Computed values

Eu2 Si1 (Pnma) was studied in HSEsol, where its calculated band gap equals 0.2 eV.